{"compound": "HAsTeO5", "space_group": "P21/c", "method": "r2SCAN+rVV10 shifted to the HSE06 gap", "n∞": 1.92, "high-frequency dielectric constant": 3.70, "real part of the complex refractive index at 589 nm": 1.97, "long-wavelength birefringence": 0.115, "double refraction for 589 nm light": 0.131, "constringence": 30}
{"compound": "AcMgGeI", "space_group": "R-3m", "method": "r2SCAN+rVV10 shifted to the HSE06 gap", "n∞": 3.03, "high-frequency dielectric constant": 9.16, "real part of the complex refractive index at 589 nm": 4.01, "long-wavelength birefringence": 0.141, "double refraction for 589 nm light": 0.115, "threshold energy for direct absorption of 1 per micrometer [eV]": 1.51}
{"compound": "SrCdBiH", "space_group": "P4/nmm", "method": "r2SCAN shifted to the HSE06 gap + spin-orbit coupling", "n∞": 3.59, "high-frequency dielectric constant": 12.9, "real part of the complex refractive index at 589 nm": 4.18, "long-wavelength birefringence": 0.039, "double refraction for 589 nm light": 0.148, "threshold energy for direct absorption of 1 per micrometer [eV]": 0.94}
{"compound": "Mn2NbV3O12", "space_group": "Pm", "method": "r2SCAN+U shifted to the HSE06 gap", "n∞": 2.37, "high-frequency dielectric constant": 5.62, "real part of the complex refractive index at 589 nm": 2.57, "long-wavelength birefringence": 0.250, "double refraction for 589 nm light": 0.343, "threshold energy for direct absorption of 1 per micrometer [eV]": 2.33}